Simulation summary

With r2SCAN+U, we obtain for Li2FeO3 in C2/m, #12 an electron mass (along [101]) of 1.6 m_e, an electron mass (along b) of 2.5 m_e and an electron mass (along [10−1]) of 15 m_e.
Calculations on Mn2(TeO3)Br2 in P21/m with r2SCAN+U+rVV10 yield an electron mass (at 4° from the normal to the bc plane) of 1.0 m_e, an electron mass (along b) of 2.5 m_e and an electron mass (at 4° from c) of 3.1 m_e.
Calculations on Cu2ZrSeS2 in C2/m with r²SCAN yield an electron mass (along b) of 0.45 m_e, an electron mass (at 18° from the normal to the bc plane) of 1.0 m_e and an electron mass (at 18° from c) of 2.9 m_e.
With r2SCAN+rVV10, we obtain for C10H4O2S2 in P21/c, #14 an electron mass (along a) of 1.7 m_e, an electron mass (along b) of 1.9 m_e and an electron mass (normal to the ab plane) of 18 m_e.
Calculations on K2Pu2ZrSe6 in C2/m with r2SCAN+rVV10 yield an electron mass (along b) of 2.5 m_e and an electron mass (along a) of 5.6 m_e.
Calculations on BaOs2O6 in P-31m, #162 with r²SCAN yield an electron mass (in the ab plane) of 5.6 m_e and an electron mass (along c) of 3.6 m_e.
Calculations on ordered Cs0.5Rb0.5ClF4 in I-4, #82 with r²SCAN yield an electron mass (in the ab plane) of 1.5 m_e.
With r²SCAN, we obtain for CaBiO3 in C2/c, #15 an electron mass (at 5° from the normal to the ab plane) of 0.36 m_e, an electron mass (along b) of 0.82 m_e and an electron mass (at 5° from a) of 0.91 m_e.
Calculations on TlPd2S3 in R-3m, #166 with r²SCAN yield an electron mass (in the ab plane) of 0.40 m_e and an electron mass (along c) of 0.80 m_e.
With r²SCAN, we obtain for TmTiO3Cl in C2/m, #12 an electron mass (along b) of 2.1 m_e and an electron mass (at 6° from a) of 29 m_e.
Calculations on LiAc2MoO6 in P21/c, #14 with r2SCAN+U yield an electron mass (along b) of 1.8 m_e, an electron mass (at 8° from [10−1]) of 5.1 m_e and an electron mass (at 27° from the normal to the bc plane) of 11 m_e.
With r2SCAN+U, we obtain for Pb2NiPuO8 in Cmmm, #65 an electron mass (along c) of 11 m_e, an electron mass (along b) of 29 m_e and an electron mass (along a) of 35 m_e.
Calculations on pharmacolite (CaHAsO4·2H2O) with r2SCAN+rVV10 yield an electron mass (at 8° from a) of 0.52 m_e, an electron mass (at 8° from the normal to the ab plane) of 0.53 m_e and an electron mass (along b) of 0.55 m_e.
With r2SCAN+rVV10, we obtain for TlGa3I4 in Cmmm an electron mass (along a) of 0.27 m_e, an electron mass (along c) of 0.31 m_e and an electron mass (along b) of 0.36 m_e.
Calculations on Ag6SbAsS6 in R3, #146 with r²SCAN yield an electron mass (in the ab plane) of 0.46 m_e and an electron mass (along c) of 0.45 m_e.
With r2SCAN+rVV10, we obtain for Na2CeUSe4 in P2/m, #10 an electron mass (at 8° from a) of 0.75 m_e, an electron mass (along b) of 0.78 m_e and an electron mass (at 8° from the normal to the ab plane) of 0.87 m_e.